DFT results

Crystal, Space group, Case, Functional, Remark, Result
IrCoGe2, Fm-3m, -, PBEsol, -, volume 13.4 Å³/atom
La6Te3SeS2, C2/m, "(010) slab, film thickness 19.3 Å", vdW-DF, -, calculated band gap 0.00 eV
BaSrLa2CoTe2O12, R3, -, OFR2, -, net moment 0.16 μB/atom
Ag2CuAl, P4mm, -, PET-MAD-S 1.6 (machine-learned potential), doubtful: it relaxed to a cell whose proportions differ from the given one's by over 8%, elastic constant C44 61.68 GPa; Poisson's ratio (Hill average) 0.349; longitudinal speed of sound in a polycrystal 4.096 km/s; transverse speed of sound in a polycrystal 1.973 km/s; elastic Debye temperature 266.9 K
YSeO3F, P2_1/m, "(010) slab, film thickness 10.5 Å", r2SCAN, -, surface energy 0.51 J/m2
Hf3Zr3GaBi2, P-62m, "neutral Hf_{Zr}, 27-atom supercell, referenced to the pure elements", PET-OMat-S (machine-learned potential), -, defect formation energy 0.42 eV
TaNi, P4/nmm, -, r2SCAN+rVV10, -, volume 14.1 Å³/atom
ScPd6Ga2, C2/m, "(010) surface, 6.7 Å film", OFR2, -, work function 4.43 eV
Mg3Pt12Ge, P4/mmm, "neutral Pt_{Mg} (site 1 of 2), 32-atom supercell, referenced to the pure elements", HSE06, doubtful: it includes the strain energy of another functional's geometry, defect formation energy 2.66 eV
K2PuCl6, C2/m, "(110) slab, film thickness 5.9 Å", PBEsol, -, surface energy 0.03 J/m2
Y2Pd4GaSn3, P-4m2, "neutral V_{Sn} (5-fold site), cell size N_atoms = 30", HSE06, -, density of states within about 0.4 eV of the Fermi level 0.431 states/eV per atom
zirconium monotelluride, -, "slab cut parallel to the (110) plane, ca. 10 Å thick", r2SCAN, -, work function 3.87 eV
Ti3Ni, Pm-3n, -, HISS, -, density of states within about 0.4 eV of the Fermi level 0.790 states/eV per atom
Fe2CoPt3Ni2, Pmmm, "Mn substituting for Fe, 1 in 8", r2SCAN, -, lattice constant a 3.627 Å; lattice constant b 3.803 Å; lattice constant c 7.514 Å; mean distance from the doped site to its 12 nearest neighbours 2.658 Å; change in volume per atom 0.315 %
Ta5Mo, C2/m, "(100) slab, film thickness 19.6 Å", HSE06, -, density of states within about 0.2 eV of the Fermi level 0.721 states/eV per atom
ordered Hf0.25Zr0.5Ti0.25O2, C2/m, "N_{O} (next to 1 Hf and 2 Zr), 1 out of 24", r2SCAN, -, net spin moment of the cell 1 μB; largest spin moment on one atom 0.679 μB